The point defect V_Sn^{×} (10-fold site) in trigonal Y3NiSn5 (No. 157) (27-atom cell, chemical potentials of the pure elements) was studied in hybrid DFT (HSE06) (remark: doubtful: it includes the strain energy of another functional's geometry), where its formation energy equals 0.61 eV.